Computed values

Within r2SCAN, Mn6Ge2CN in P-4m2, #115 is found to have a shortest Mn–C bond length of 1.96 Å, a shortest Mn–N bond length of 1.97 Å and a shortest Mn–Ge bond length of 2.71 Å.

Within r2SCAN+rVV10, Ag2RbIBr2 in P21/m, #11 is found to have a modulus of rigidity of 6.2 GPa, a modulus of elasticity of 16.2 GPa, a Poisson's ratio of 0.31, a calculated density of 5.08 g/cm³, a bulk modulus B of 13.5 GPa and a Ranganathan–Ostoja-Starzewski anisotropy index of 0.48.

Within r2SCAN, Ce2VWN6 in P21/c is found to have a Ce-5d N(E_F) per eV per Ce atom of 0.041, a Ce-4f N(E_F) per eV per Ce atom of 0.81, a V-3d N(E_F) per eV per V atom of 0.83, a W-5d N(E_F) per eV per W atom of 0.39 and a N-2p N(E_F) per eV per N atom of 0.070.

Within r2SCAN, HfZr5In3 intermetallic in P63/mcm, #193 is found to have an E_f of -0.31 eV/atom.